Calculated properties

At the r²SCAN+U level, eldfellite (sodium iron(III) sulfate) shows a magnetic moment of 0.0 μB per atom. According to DFT-r2SCAN, CaCuF₆ (space group P1̄, #2) (remark: has imaginary modes) has a most imaginary phonon frequency of -39 cm-1, a highest phonon frequency of 688 cm-1 and a highest longitudinal phonon frequency at gamma of 681 cm-1. According to r²SCAN+SOC, cobalt monoboride (space group Pnma, #62) (remark: The undoped crystal's own electrons and holes change the coefficient by 10 μV/K or more up to 10²¹ per cm³ at 300 K, up to 10²¹ at 600 K and up to 10²¹ at 900 K, and the second set's often at heavier doping and lower temperature too. Those values, of which some even have their sign reversed, hang on the overlap, and on giving electrons and holes the same relaxation time. r2SCAN can close a real gap. HSE06 gives these bands a gap of 0.11 eV) has a undoped conductivity over relaxation time (a, 300 K) of 9.7 ×10¹⁸ per Ω m s, a undoped conductivity over relaxation time (a, 600 K) of 23 ×10¹⁸ per Ω m s, a undoped conductivity over relaxation time (a, 900 K) of 40 ×10¹⁸ per Ω m s, a undoped conductivity over relaxation time (b, 300 K) of 9.6 ×10¹⁸ per Ω m s, a undoped conductivity over relaxation time (b, 600 K) of 21 ×10¹⁸ per Ω m s and a undoped conductivity over relaxation time (b, 900 K) of 33 ×10¹⁸ per Ω m s. At the DFT-r2SCAN level, CaBi2Ta2O9 (space group Cmc21) shows a strongest Raman line of 786 cm-1, a strongest Raman line percent of area of 8, a strongest Raman line efficiency of 160 ×10⁻⁹ per cm per sr, a total Raman efficiency of 1900 ×10⁻⁹ per cm per sr and a mean electronic permittivity of 5.19. At the DFT-r2SCAN level, HfZrRh2Sb2 (space group R3m) shows a rms displacement at 298 K (Sb, c) of 0.063 Å and a rms displacement at 298 K (Sb, perpendicular to c) of 0.063 Å. At the r²SCAN+rVV10 and r²SCAN level, barium hexafluoroarsenate (space group P1, #1) shows a largest longitudinal e of 0.13 C/m², a size of hydrostatic d of 1.2 pC/N, a largest thickness coupling k2 of 0.9 %, a largest clamped film e31f of 0.14 C/m² and a largest harvesting figure of 0.44 GPa. According to r²SCAN+SOC, hole-type charge carriers in BaAg₂SiSe₄ (space group I4̄2m, #121) (remark: The undoped crystal's own electrons and holes change the coefficient by 10 μV/K or more up to 10¹⁸ per cm³ at 900 K, and the second set's often at heavier doping and lower temperature too. Those values hang on the gap, and on giving electrons and holes the same relaxation time. r2SCAN usually makes a gap too narrow. HSE06 gives these bands a gap of 1.21 eV) has a Seebeck coefficient at 900 K (doping 1e+18 per cm³) of 404 μV/K, a Seebeck coefficient at 900 K (doping 1e+19 per cm³) of 341 μV/K, a Seebeck coefficient at 900 K (doping 1e+20 per cm³) of 164 μV/K and a Seebeck coefficient at 900 K (doping 1e+21 per cm³) of 79 μV/K. According to r²SCAN and HSE06, IrTa(PO4)3 (space group P1) has a largest shear thickness coupling k2 of 3.2 % and a largest clamped film e31f of 0.51 C/m².